At the DFT-r2SCAN level, Bi2LaO4Te in P4/mmm shows a per-atom electron population of the occupied La(5d) states of 1.1, a DOS-weighted average of E − E_F over occupied La 5d states of -3.51 eV, a per-atom electron population of the occupied La(4f) states of 0.2, a DOS-weighted average of E − E_F over occupied La 4f states of -2.29 eV, a per-atom electron population of the occupied Bi(6s) states of 1.7 and a DOS-weighted average of E − E_F over occupied Bi 6s states of -9.13 eV.

According to DFT-r2SCAN, intermetallic YCu6Ga4 in P-6m2 has an unscreened Drude plasma energy of 5.58 eV, an unscreened plasma energy (minimum over polarisation directions) of 5.19 eV, a lowest-energy plasmon of 14.42 eV, a plasmonic FOM (−Re ε/Im ε) at 633 nm of 0.54, a solar absorptance α_s (opaque) of 32 % and a luminous transmittance T_lum for a 10 nm thin film of 27 %.

At the r²SCAN+rVV10 level, Ir2La6TeSe3 in C2/m shows a V_zz(Te) of 2.72 ×10²¹ V/m² and an EFG asymmetry (Te) of 0.43.

At the r²SCAN+rVV10 level, RbAgSe (rubidium silver selenide) in P-6m2 shows a ΔE_hull of 9 meV/atom, a cohesive energy per atom of 3.03 eV/atom and a ρ of 5.20 g/cm^3.